r2SCAN gives monolayer NbOCl2 (NbOI2 type) (+1% in-plane biaxial strain, relaxed starting from a polar phase) (remark: not checked against measurements) a 2D stress along the metal-oxygen chain axis (positive if tensile) of 1.07 N/m and a 2D stress along the halogen-bridged axis (positive if tensile) of 0.78 N/m. PBEsol gives an NbOI2-type monolayer of NbOI2 (at +2% biaxial strain, relaxed from a polar start) (remark: not checked against measurements) a 2D stress along the metal-oxygen chain axis (positive if tensile) of 1.67 N/m and a 2D stress along the halogen-bridged axis (positive if tensile) of 1.37 N/m. r²SCAN+rVV10 gives monolayer NbOBr2 (NbOI2 type) (at -2% strain along the halogen-bridged axis with the other axis held, relaxed from a polar start) (remark: not checked against measurements) a 2D stress along the metal-oxygen chain axis (positive if tensile) of -0.06 N/m and a 2D stress along the halogen-bridged axis (positive if tensile) of -1.53 N/m.